{"compound": "Cs2SeI2Br4", "space_group": "I4/mmm", "method": "r2SCAN+rVV10", "calculated minimum direct band gap with spin-orbit coupling [eV]": 0.65}